crystal & system & theory & VBM-referenced binding energy (BE) [eV] \\
\hline
2H delafossite silver aluminum oxide & Al 2p3/2 core level & HSE06 & 71.71 \\